DFT results

Formula & Symmetry & System & Functional & Remark & Energy of substitution [eV] \\
\hline
HgZn2Se3 & Cc & selenium-site arsenic (site 2 of 3), 1 out of 18 & vdW-DF3-opt1 & doubtful: it includes the strain energy of another functional's geometry & 1.6 \\
LaPd8Cu4 & C2/m & Au substituting for Pd (12-fold site), 1 in 16 & optPBE-vdW & doubtful: it includes the strain energy of another functional's geometry & -0.2 \\
Mg2TiIn3S8 & R-3m & Bi substituting for Mg, 1 in 4 & WC & doubtful: it includes the strain energy of another functional's geometry & 3.3 \\
Mg2Pd3Si & R-3m & silicon-site bismuth, 1 out of 4 & PBEsol & - & 1.8 \\
In3O4 & I4_1/amd & indium-site tin (4-fold site), 1 out of 12 & LDA & - & 0.2 \\
BaYP2O8 & P-3m1 & N substituting for O (1-fold site), 1 in 24 & SevenNet-0 (machine-learned potential) & - & 4.3 \\
Zr5Ge3O & P-31m & zirconium-site lead (8-fold site), 1 out of 30 & PET-OMat-S (machine-learned potential) & - & 3.2 \\
Mg2ScZn & I4/mmm & scandium-site lanthanum, 1 out of 10 & PET-OMAD-S (machine-learned potential) & - & 0.5 \\
Pt2Si3 & P63/mmc & Au substituting for Si (4-fold site), 1 in 18 & r2SCAN+rVV10 & - & 1.0 \\
AuCoS2 & P2/c & Ag substituting for Au, 1 in 8 & r2SCAN & - & -0.1 \\
Ti2ZrMoC4 & R3m & zirconium-site scandium, 1 out of 4 & HSE06 & - & 0.3 \\
IrSF & R3m & Se substituting for S, 1 in 16 & PBEsol & doubtful: it includes the strain energy of another functional's geometry & 0.7 \\
HfZrCS & P-3m1 & sulfur-site selenium, 1 out of 8 & PET-MAD-S 1.6 (machine-learned potential) & - & 0.8 \\
Sn2Ge4Te7 & R-3m & germanium-site indium (site 2 of 2), 1 out of 16 & MACE-MPA-0 (machine-learned potential) & doubtful: it includes the strain energy of another functional's geometry & -0.4 \\
RhPtGe2 & Pmn2_1 & rhodium-site cobalt, 1 out of 8 & PBEsol & - & 0.8 \\
Mg2GeSiN4 & Pmn2_1 & silicon-site indium, 1 out of 4 & r2SCAN+rVV10 & - & 5.4 \\
γ′-Ni3Al & Pm-3m & nickel-site platinum, 1 out of 24 & r2SCAN & - & -0.5 \\
Ga6N3P2As & C222 & phosphorus-site selenium, 1 out of 4 & AM05 & doubtful: it includes the strain energy of another functional's geometry & 0.6 \\
Pt5S8Se2 & P-3m1 & selenium-site antimony, 1 out of 6 & optB86b-vdW & doubtful: it includes the strain energy of another functional's geometry & 0.6 \\
Mg2Ir5GaB2 & P4/mbm & iridium-site gold (4-fold site), 1 out of 20 & PBEsol & doubtful & 1.4 \\
Mg3Ag3Zn2 & P-1 & silver-site palladium (8-fold site), 1 out of 12 & r2SCAN & doubtful: it includes the strain energy of another functional's geometry & -1.1 \\
Y2Pt4Ga3Si & C222 & gallium-site lead (4-fold site), 1 out of 9 & HSE06 & - & 2.4 \\
Mg5CuO6 & C2/m & copper-site gold, 1 out of 4 & PBEsol & - & 2.4 \\
VCuGa2 & P4/mmm & copper-site palladium, 1 out of 8 & SOGGA & doubtful: it includes the strain energy of another functional's geometry & -0.6 \\
PtPd2Te4Se2 & Cm & selenium-site chlorine (next to 3 Pd), 1 out of 6 & TM & doubtful: it includes the strain energy of another functional's geometry & -0.3 \\
Ag7Al3 & P-1 & aluminum-site lead (next to 12 Ag), 1 out of 9 & PET-OMAD-S (machine-learned potential) & - & 0.9 \\
Ti6VSb2 & P-62m & antimony-site tin, 1 out of 6 & PET-OMAD-S (machine-learned potential) & - & 0.5 \\
NaCl-type GaTe & - & gallium-site nickel, 1 out of 16 & HSE06 & - & 0.3 \\
NiAl5 & I4/mcm & aluminum-site tin (10-fold site), 1 out of 40 & r2SCAN & - & 1.2 \\
TiCrN2 & P-3m1 & chromium-site tin (site 1 of 2), 1 out of 12 & TM & not the ground state; doubtful: it includes the strain energy of another functional's geometry & 2.8 \\
AgP2VS6 & - & phosphorus-site zinc in a sheet, 1 out of 4 & PET-OMat-S (machine-learned potential) & not the ground state & 1.0 \\
Hf4Ru7Ge6 & Im-3m & hafnium-site yttrium, 1 out of 8 & LAK & doubtful: it includes the strain energy of another functional's geometry & 0.1 \\